- m-HfO2, Li–La defect pair (Li_i–La_Hf), charge +2, spin 1, about C1 symmetry, nucleus: Hf with 7 O at 2.01 to 2.38 Å and 1 Li at 2.78 Å, 3.96 Å from the atom with the most spin: PBEsol on HSE06 geometries (remark: the isotropic part lacks core polarization) isotropic ¹⁷⁷Hf hyperfine coupling a -8.76 MHz, axial ¹⁷⁷Hf hyperfine coupling b (A∥ = a + 2b) 0.60 MHz
- HfZrO4 (Pc), Ta–La defect pair (Ta_Hf–La_Zr), polar orthorhombic phase, Hf and Zr in alternate (001) planes, charge -1, spin 1/2, about C1 symmetry, nucleus: Hf with 7 O at 2.05 to 2.26 Å, 3.83 Å from the atom with the most spin: DD-PBE0 on HSE06 geometries (remark: hardly checked against measurements for such a metal; the isotropic part lacks core polarization) isotropic ¹⁷⁷Hf hyperfine coupling a 3.67 MHz, axial ¹⁷⁷Hf hyperfine coupling b (A∥ = a + 2b) 0.43 MHz